Ni2Al9 in P21/c, no. 14, Al_Ni (q = 0), supercell of 44 atoms; DFT-HSE06; electronic density of states near the Fermi level (within about 0.4 eV): 0.287 states/eV per atom